Simulation summary

compound; space group; theory; remark; result
Ca2Ga2Al2Se7S; Pm; DFT-r2SCAN; -; "avg. distance from S to its 2 NNs 2.319 angstrom; avg. distance from Se to its 2 NNs 2.405 angstrom"
AlInTeS2; Cm; r2SCAN+D3(BJ); -; "avg. distance from S to its 2 NNs 2.379 angstrom; avg. distance from Te to its 2 NNs 2.650 angstrom"
Ag4S3O3; P1; DFT-r2SCAN; -; avg. distance from S to its 2 NNs 2.360 angstrom
ordered Al2Se1.5S1.5; P1; DFT-HSE06; -; avg. distance from S to its 2 NNs 2.300 angstrom
Si2SO3; C2; DFT-r2SCAN; -; "avg. distance from S to its 2 NNs 2.110 angstrom; avg. distance from O to its 2 NNs 1.621 angstrom"
SnPdS3; C2/m; r2SCAN+rVV10; -; avg. distance from S to its 2 NNs 2.368 angstrom
ordered NaAlSe0.5S1.5; P1; DFT-HSE06; -; avg. distance from S to its 2 NNs 2.259 angstrom
SnSeS; I212121; DFT-r2SCAN; -; avg. distance from S to its 2 NNs 2.420 angstrom
ordered KAuSe0.25S0.75; Pm; DFT-r2SCAN; doubtful: two programs disagree under PBEsol; avg. distance from S to its 2 NNs 2.329 angstrom
ordered MgAu2Se0.5S3.5; P1; DFT-HSE06; -; avg. distance from S to its 2 NNs 2.360 angstrom
Sb4O4SeS; Pm; r2SCAN+D3(BJ); -; "avg. distance from S to its 2 NNs 2.445 angstrom; avg. distance from Se to its 2 NNs 2.553 angstrom"